1. gaseous Sc(NH2), name: amidoscandium: ωB97M-V//ωB97X-D3(BJ) Sc 3d contribution to the hole orbital after ionisation without geometry relaxation 13 %, ionized-orbital character not attributable to occupied free-atom shells (vertical ionization) 7 %